Calculated properties

rev-vdW-DF2 gives the reaction CH2NH* → CHNH* + H* on Al-terminated RuAl(100) a dTS(C-H), breaking bond of 1.66 Å, a rigid-slab imaginary frequency at the first-order saddle point, given as a positive number of 679 cm-1, a Bader charge on the adsorbate in the transition state (net) of -1.61 e and a ZPE correction to the forward barrier of -0.14 eV. rev-vdW-DF2 gives Ir(CH2CHCH2)2* → Ir(CH2CHCH2)(CH2CHCH)* + H* on Al/Ir-terminated IrAl(110) a dTS(C-H), breaking bond of 1.41 Å, a rigid-slab imaginary frequency at the first-order saddle point, given as a positive number of 445 cm-1, a Bader charge on the adsorbate in the transition state (net) of -1.02 e and a ZPE correction to the forward barrier of -0.09 eV. rev-vdW-DF2 predicts that *W(CH3)2 → *W(CH2)(CH3) + *H on t-WSi2(112) (tetragonal phase, Si-terminated) (remark: the barrier may be too low, as DFT didn't follow the whole path) has a dTS(C-H), breaking bond of 1.80 Å, a rigid-slab imaginary frequency at the first-order saddle point, given as a positive number of 664 cm-1, a Bader charge on the adsorbate in the transition state (net) of -1.33 e and a ZPE correction to the forward barrier of -0.11 eV. rev-vdW-DF2 predicts that cyclo[C(CH2CH3)CH2CH2CH2CH2CH2]* → cyclo[C(CH2CH3)CH2CH2CH2CH2CH]* + H* on Ru(0001) has a dTS(C-H), breaking bond of 1.18 Å, a rigid-slab imaginary frequency at the first-order saddle point, given as a positive number of 221 cm-1, a Bader charge on the adsorbate in the transition state (net) of -0.10 e and a ZPE correction to the forward barrier of -0.03 eV.